formula & system & functional & remark & log10 of the prefactor in s⁻¹ (including the zero-point term, 25 °C) & log10 of the rate constant in s⁻¹ (once the molecule is beside the bond, 400 °C) & log10 of the rate per bond in s⁻¹ (in equilibrium with the gas at 1 bar, 400 °C) & log10 of the prefactor in s⁻¹ (including the zero-point term, 400 °C) & log10 of the rate constant in s⁻¹ (once the molecule is beside the bond, 900 °C) & log10 of the rate per bond in s⁻¹ (in equilibrium with the gas at 1 bar, 900 °C) \\
\hline
a-Si$_{2}$N$_{2}$O & reaction Si-N + H2S → Si-SH + H-N of one molecule with one Si-N bond, cleavage of one typical 1.69 Å bond between the attacked Si (bonded to 3 N, 1 O) and N (bonded to 3 Si, at 121° and 139° to the cleaved bond) & transition-state theory on r2SCAN+rVV10 & not checked against measurements; a learned potential made the glass; other bonds change too; the attacked bond doesn't fully break; no tunnelling or back reaction & 14.6 & 9.5 & -21.7 & 13.8 & 11.1 & -10.6 \\